First-principles data

Formula	Space group	System	Functional	Result	measured
Hg2 Pb1 Te4 Zn1	I4̄	-	GGA-PBEsol	theoretical density 6.924 g cm⁻³; mean NN distance 2.753 Å; a-axis lattice constant 6.541 Å; c-axis length 13.27 Å; avg. NN distance at the Pb site (4 neighbors) 3.090 Å	-
Al2 Ba3 O9 Ti1	P3̄m1	-	r²SCAN	theoretical density 5.944 g cm⁻³; mean NN distance 2.127 Å; a-axis lattice constant 5.572 Å; c-axis length 6.834 Å; avg. NN distance at the Ba site (12 neighbors) 2.787 Å	-
Pb7 Se8 Sn1	Fm3̄m	-0.5% equibiaxial strain in (001)	HSE	theoretical density 7.923 g cm⁻³; mean NN distance 3.051 Å; shortest bond length from Se to its first coordination sphere 3.029 Å; maximum distance from Se to its first-shell neighbors 3.110 Å; (001) out-of-plane strain 0.102 %	-
gallium(III) sulfide	R3̄c	-	r²SCAN	theoretical density 4.305 g cm⁻³; mean NN distance 2.389 Å; a-axis lattice constant 6.147 Å; c-axis length 16.67 Å; avg. NN distance at the Ga site (6 neighbors) 2.466 Å	Ga2S3 (α): density 3.65 g/cm³
Ag1 La1 Se1	P4/nmm	-	r²SCAN	theoretical density 6.266 g cm⁻³; mean NN distance 3.031 Å; a-axis lattice constant 5.010 Å; c-axis length 6.878 Å; avg. NN distance at the Ag site (10 neighbors) 3.435 Å	-
Ga2 Hf1 Nb2 Zr1	I4mm	-	r²SCAN	theoretical density 8.848 g cm⁻³; mean NN distance 2.769 Å	-
Cr1 Ir6 Zr1	P4/mmm	-	r²SCAN	theoretical density 18.24 g cm⁻³; mean NN distance 2.688 Å; a-axis lattice constant 5.523 Å; c-axis length 3.869 Å; avg. NN distance at the Zr site (12 neighbors) 2.794 Å	-
S4 Ta1 Te2 W2	P3m1	-	rev-vdW-DF2	theoretical density 8.238 g cm⁻³; mean NN distance 2.563 Å; a-axis lattice constant 3.254 Å; c-axis length 20.49 Å; avg. NN distance at the Ta site (6 neighbors) 2.818 Å	-
Nb1 Ni2	Fd3̄m	-0.8% equibiaxial strain in (001)	r²SCAN	theoretical density 9.229 g cm⁻³; mean NN distance 2.498 Å; shortest bond length from Ni to its first coordination sphere 2.361 Å; maximum distance from Ni to its first-shell neighbors 2.381 Å; (001) out-of-plane strain 0.892 %	-
As4 Cd1 Ga2 Si1	I4̄2m	-	r²SCAN	theoretical density 5.140 g cm⁻³; mean NN distance 2.422 Å; a-axis lattice constant 5.784 Å; c-axis length 11.19 Å; avg. NN distance at the Si site (4 neighbors) 2.363 Å	-
Co1 Ir1 Sc1 Si1	F4̄3m	-	r²SCAN	theoretical density 9.758 g cm⁻³; mean NN distance 2.617 Å; a-axis lattice constant 6.043 Å; avg. NN distance at the Si site (8 neighbors) 2.617 Å	-
PdV7Ge4	P-3m1	-	GGA-PBEsol	theoretical density 7.776 g cm⁻³; mean NN distance 2.490 Å; a-axis lattice constant 4.261 Å; c-axis length 10.24 Å; average V-site bond length (first coordination sphere) 2.699 Å	-
Al1 Mn2 Pb1	P4/mmm	-	GGA-PBEsol	theoretical density 8.723 g cm⁻³; mean NN distance 2.689 Å; a-axis lattice constant 2.955 Å; c-axis length 7.501 Å; avg. NN distance at the Pb site (14 neighbors) 3.114 Å	-
Cr2 Cu1 Pd1	P4/mmm	-	GGA-PBEsol	theoretical density 9.054 g cm⁻³; mean NN distance 2.527 Å; a-axis lattice constant 3.574 Å; c-axis length 3.934 Å; avg. NN distance at the Pd site (12 neighbors) 2.614 Å	-
Pd1 Pt1 Si1	P4/nmm	-	r²SCAN	theoretical density 12.09 g cm⁻³; mean NN distance 2.346 Å; a-axis lattice constant 3.819 Å; c-axis length 6.206 Å; shortest Pt–X distance (X any atom) 2.462 Å	-
Sn4Zn2Se5Te	P3m1	-	r²SCAN	theoretical density 4.596 g cm⁻³; mean NN distance 2.658 Å; a-axis lattice constant 4.014 Å; c-axis length 29.21 Å; avg. NN distance at the Sn site (4 neighbors) 3.099 Å	-